DFT results

We ran PET-OMAD-S (machine-learned potential) on HfWTi2C4 (R3m, rhombohedral) (constrained to the TaWTi2C4 lattice) (remark: without LO-TO splitting) and found that its maximum zone-center phonon frequency (no LO-TO splitting) is 738 cm⁻¹.